Computed values

1. one In atom on free-standing graphene with a single C vacancy, at 6% biaxial tension: r2SCAN+rVV10 (remark: this method missed its lab check) energy relative to an adatom on the pristine sheet (at its deepest site) -2.26 eV, energy relative to an adatom on the pristine sheet (at the transition state for passing through) -1.88 eV
2. lone Si atom on free-standing graphene missing two adjacent carbon atoms: HSE06-D3(BJ) on r2SCAN+rVV10 geometries (remark: r2SCAN+rVV10 missed the one such barrier measured; partly strain, at r2SCAN+rVV10's lattice constant) energy relative to an adatom on the pristine sheet (at the transition state for passing through) -1.98 eV
3. single Se atom on a freestanding 1H-WS₂ monolayer with one S vacancy in the top surface: HSE06-D3(BJ) on r2SCAN+rVV10 geometries (remark: r2SCAN+rVV10 missed the one such barrier measured; bonds of the sheet break open; the guest pulls one of the sheet's atoms from its place; partly strain, at r2SCAN+rVV10's lattice constant) energy relative to an adatom on the pristine sheet (at the transition state for passing through) 4.23 eV